Computed values

cubic cadmium fluoride was studied in DFT (r2SCAN), where its net magnetic moment μ equals 0.00 μB/atom. Within r2SCAN+rVV10, In4As3Se (space group I-42m) is found to have a net magnetic moment μ of 0.00 μB/atom. Within DFT (r2SCAN), TiNb2C3 (space group I41/amd) is found to have a net magnetic moment μ of 0.00 μB/atom. CsRbAl6Ge2Sb4 (space group Pmn21) was studied in hybrid DFT (HSE06), where its net magnetic moment μ equals 0.00 μB/atom. HgGa2O4 (space group Pnma) was studied in DFT (r2SCAN), where its net magnetic moment μ equals 0.00 μB/atom. SrAl13Bi3Sb10Te (space group P3m1) was studied in r2SCANh, where its net magnetic moment μ equals 0.00 μB/atom. ordered Mg0.8Cd0.2S (space group Cmc21) was studied in DFT (r2SCAN), where its net magnetic moment μ equals 0.00 μB/atom. Within DFT (r2SCAN), Zr3NbBe2B6 (space group P6/mmm) is found to have a net magnetic moment μ of 0.00 μB/atom. Ni3Ga2Al (space group P212121) was studied in DFT (r2SCAN), where its net magnetic moment μ equals 0.00 μB/atom. Within r2SCAN+rVV10, ordered HfTe0.5Se0.5 (space group P-6m2) is found to have a net magnetic moment μ of 0.00 μB/atom. KBiTi2O6 (space group R3) was studied in DFT (r2SCAN), where its net magnetic moment μ equals 0.00 μB/atom. Within DFT (r2SCAN), BeCdZn2P4 (space group Pc) is found to have a net magnetic moment μ of 0.00 μB/atom. La2Ni2O5 (space group C2/c) was studied in r2SCAN+U, where its net magnetic moment μ equals 0.00 μB/atom. Within DFT (r2SCAN), ReGa2Ge (space group P42/mnm) is found to have a net magnetic moment μ of 0.00 μB/atom. Within r2SCANh, Ba2HgMoO6 (space group I4/m) is found to have a net magnetic moment μ of 0.00 μB/atom. Within DFT (r2SCAN), Si3(BO3)4 (space group I-43d) is found to have a net magnetic moment μ of 0.00 μB/atom. Within r2SCAN+rVV10, BiV3O9 (space group C2/m) is found to have a net magnetic moment μ of 0.00 μB/atom. SrCa3Bi2O2 (space group Fmm2) was studied in rev-vdW-DF2, where its net magnetic moment μ equals 0.00 μB/atom. Pt2TiO4 (space group I41/amd) was studied in r2SCAN+U, where its net magnetic moment μ equals 0.00 μB/atom. Within DFT (r2SCAN), YSc6Se8 (space group Fm-3m) is found to have a net magnetic moment μ of 0.00 μB/atom. Within DFT (r2SCAN), HfZr2N4 (space group Imma) is found to have a net magnetic moment μ of 0.00 μB/atom. Within DFT (r2SCAN), Lu3InO6 (space group R-3) is found to have a net magnetic moment μ of 0.00 μB/atom. TiV3C4 (space group R-3m) was studied in DFT (r2SCAN), where its net magnetic moment μ equals 0.00 μB/atom. NaTh2Si6N11 (space group P4bm) was studied in DFT (r2SCAN), where its net magnetic moment μ equals 0.00 μB/atom.